Calculated properties

transition-state theory with Eckart tunneling on PBE0-D3(BJ)//ωB97X-D3(BJ) run on gas-phase reaction HF + Si(OSiH3)3 → H + SiF(OSiH3)3, second reactant: a molecular model of an E′ centre, which is a threefold Si with an unpaired electron; surface modeled: silica (remark: not checked against measurements) finished: base-10 logarithm of the limiting high-pressure rate constant k∞ in cm³ molecule⁻¹ s⁻¹ at 100 °C = -21.4, base-10 logarithm of the limiting high-pressure rate constant k∞ in cm³ molecule⁻¹ s⁻¹ at 200 °C = -19.7, base-10 logarithm of the limiting high-pressure rate constant k∞ in cm³ molecule⁻¹ s⁻¹ at 300 °C = -18.6, base-10 logarithm of the limiting high-pressure rate constant k∞ in cm³ molecule⁻¹ s⁻¹ at 400 °C = -17.8
transition-state theory with Eckart tunneling on r2SCAN-D4//ωB97X-D3(BJ) run on gas-phase abstraction Ir(EtCp)(chd) + OH → Ir(cyclo[C(CHCH3)CHCHCHCH])(chd) + H2O, chd: 1,3-cyclohexadiene (remark: not checked against measurements; overstated, as the saddle lies below the reactants) finished: base-10 logarithm of the limiting high-pressure rate constant k∞ in cm³ molecule⁻¹ s⁻¹ at 100 °C = -9.3, base-10 logarithm of the limiting high-pressure rate constant k∞ in cm³ molecule⁻¹ s⁻¹ at 200 °C = -9.3, base-10 logarithm of the limiting high-pressure rate constant k∞ in cm³ molecule⁻¹ s⁻¹ at 300 °C = -9.7, base-10 logarithm of the limiting high-pressure rate constant k∞ in cm³ molecule⁻¹ s⁻¹ at 400 °C = -10.1
transition-state theory with Eckart tunneling on PBE0-D3(BJ)//ωB97X-D3(BJ) run on gas-phase reaction Al(CH3CH(CH3)O)(CH3)2 + cyclo[OSiH2OSiH2OSiH2OSiH2] → Al(OSiH2OSiH2OSiH2OSiH2CH3)(CH3CH(CH3)O)(CH3), second reactant: a molecular model of a siloxane ring of four Si; surface modeled: silica (remark: not checked against measurements) finished: base-10 logarithm of the limiting high-pressure rate constant k∞ in cm³ molecule⁻¹ s⁻¹ at 100 °C = -21.2, base-10 logarithm of the limiting high-pressure rate constant k∞ in cm³ molecule⁻¹ s⁻¹ at 200 °C = -20.5, base-10 logarithm of the limiting high-pressure rate constant k∞ in cm³ molecule⁻¹ s⁻¹ at 300 °C = -19.9, base-10 logarithm of the limiting high-pressure rate constant k∞ in cm³ molecule⁻¹ s⁻¹ at 400 °C = -19.5
transition-state theory with Eckart tunneling on PW6B95-D3(BJ)//ωB97X-D3(BJ) run on Si(CH₃)₄ + AlH₃ → SiH(CH₃)₃ + AlH₂(CH₃) (gas-phase ligand exchange) (remark: not checked against measurements) finished: base-10 logarithm of the limiting high-pressure rate constant k∞ in cm³ molecule⁻¹ s⁻¹ at 100 °C = -25.2, base-10 logarithm of the limiting high-pressure rate constant k∞ in cm³ molecule⁻¹ s⁻¹ at 200 °C = -22.7, base-10 logarithm of the limiting high-pressure rate constant k∞ in cm³ molecule⁻¹ s⁻¹ at 300 °C = -21.1, base-10 logarithm of the limiting high-pressure rate constant k∞ in cm³ molecule⁻¹ s⁻¹ at 400 °C = -20.0